Calculated properties

| Crystal | Space group | System | Functional | Remark | Result |
|---|---|---|---|---|---|
| monoclinic zirconium molybdate (ZrMo₂O₈) | C2/m | Hᵢ | HSE | further charges may be stable | luminescence band width at 300 K for capture of a hole by the defect with charge 0 0.82 eV |
| α-magnesium orthosilicate | - | V(O), Wyckoff position 8d at (0.16, 0.53, 0.28) | r2SCAN with HSE06 band edges | further charges may be stable | 300 K emission peak width (FWHM) for capture of a CBM electron by the +1 charge state 0.81 eV |
| monoclinic Ba₃Ca₂Si₂N₆ | C2/c | V(Ba), 8f site, fractional coordinates 0.06, 0.24, 0.99 | r2SCAN with HSE06 band edges | further charges may be stable | 300 K emission peak width (FWHM) for capture of a CBM electron by the -1 charge state 0.49 eV |
| wurtzite beryllium oxide | P6₃mc | Cu(Be) | HSE | - | 300 K emission peak width (FWHM) for capture of a CBM electron by the 0 charge state 0.81 eV |
| wolframite-type magnesium tungstate | - | V(O), 4g (0.28, 0.39, 0.06) | r2SCAN with HSE06 band edges | further charges may be stable | luminescence band width at 300 K for capture of a hole by the defect with charge +1 0.69 eV |
| monoclinic PdGeO₄ | C2/m | V(O), on the 4i (0.11, 0, 0.38) site | r2SCAN+rVV10 with HSE06 band edges | further charges may be stable | luminescence band width at 300 K for capture of a hole by the defect with charge 0 0.45 eV |
| Al4TiO8 | C2/m | Si on Al's site, site 4i at 0.46 0 0.29 | r2SCAN with HSE06 band edges | further charges may be stable; Its formation energy is below zero at every Fermi level, so either the crystal takes up this defect in bulk, or a competing phase that would limit it isn't listed | luminescence band width at 300 K for capture of a hole by the defect with charge 0 0.66 eV |
| tetragonal LaPS₄ | I4₁/acd | Mg(La), crystallographic site 8a located at 0, 0.25, 0.38 | r2SCAN+rVV10 with HSE06 band edges | - | 300 K emission peak width (FWHM) for capture of a CBM electron by the 0 charge state 0.43 eV |